When orthorhombic AlCsSe$_{2}$ (Ama2, #40) is calculated with DFT (PBEsol), the ΔH$_{f}$ is -1.15 eV/atom.